Compound & Case & Method & Remark & log_10 r for barrier crossing from the gas phase (r in s⁻¹ per unoccupied site, p = 1 Torr, T = 400 °C) & log_10 r for barrier crossing from the gas phase (r in s⁻¹ per unoccupied site, p = 1 Torr, T = 600 °C) & log_10 r for barrier crossing from the gas phase (r in s⁻¹ per unoccupied site, p = 1 Torr, T = 800 °C) & log_10 r for barrier crossing from the gas phase (r in s⁻¹ per unoccupied site, p = 1 Torr, T = 1000 °C) & Decadic logarithm of the unimolecular rate constant (s⁻¹) for reaction of the adsorbed complex at 400 °C & Decadic logarithm of the unimolecular rate constant (s⁻¹) for reaction of the adsorbed complex at 600 °C \\
\hline
H-terminated Si(110) & reaction SiH3CH3(g) + H* → SiH2CH3* + H2(g) (exchange with a surface group; the molecule's Si atom gives one of its own H atoms to the leaving group, and takes the surface's) at a surface Si atom, computational cell spanning 1.25 nm^2 & transition-state theory on HSE06-D3(BJ)//r2SCAN+rVV10 with a ωB97M-V cluster correction & not checked against measurements; a lower path may exist & -14.2 & -9.9 & -7.2 & -5.2 & -6.2 & -1.7 \\